First-principles data

In4AlP2N3 (space group Imm2); r²SCAN; energy of mixing from In4AlP5 and In4AlN5 in the Imm2 structure: 160.2 meV/atom